DFT results

monoclinic HfO2 [P21/c], Sn on Hf's site next to Sn on Hf's site, charge -1, spin 1/2, about C1 symmetry, nucleus: Hf with 7 O at 2.06 to 2.24 Å, 4.0 Å from the atom with the most spin by r2SCAN on HSE06 geometries (remark: this charge is never the stable one; the isotropic part lacks core polarization) -> A_iso(¹⁷⁷Hf) 9.01 MHz, ¹⁷⁷Hf dipolar HFC A_dip (A∥ = A_iso + 2A_dip) 0.87 MHz